Q: What does PET-OMAD-S (machine-learned potential) give for hexagonal Ag3Cu (P63/mmc, no. 194)?
A: The volume is 15.4 Å³/atom.

Q: What does r²SCAN give for cubic UNiPt4 (F-43m, no. 216)?
A: The volume is 16.8 Å³/atom.